ZnGaInO<sub>4</sub> (P2/m), O self-interstitial (O<sub>i</sub>), Ga and Zn ordered in rows, charge 0, C1 but nearly Cs symmetry, atom: the defect's O, with 1 O, 1 Ga and 1 In as neighbours by r²SCAN => on-site force constant along the stiffest axis (all other atoms fixed) 30.4 eV/Å², intermediate principal value of the onsite force-constant tensor Φ<sub>ii</sub> (all other atoms clamped) 21.0 eV/Å², on-site force constant along the softest direction (all other atoms fixed) 2.05 eV/Å²
gaseous RhCl3⁻, quartet, anion of: rhodium trichloride by B2GP-PLYP-D3(BJ)//ωB97X-D3(BJ) (remark: a ground state's spin is unsure) => doublet–quartet electronic energy gap (E<sub>D</sub> − E<sub>Q</sub>) 0.08 eV
layered hexagonal (held flat) GaN with Lu on 8.33% of the cation sites, stress-free, one quasi-random Ga44Lu4N48 cell by r2SCAN+rVV10 => Bader charge of Ga (average) 1.69 e, Bader charge of Lu (average) 1.97 e, Bader charge of N (average) -1.72 e
single Mo atom on free-standing monolayer 1H-MoSe<sub>2</sub> with one Se of the top layer substituted by O by rev-vdW-DF2 on r2SCAN+rVV10 geometries (remark: not checked against measurements; assumes that the spin changes freely) => out-of-plane migration barrier through the layer, starting at the deepest site 2.09 eV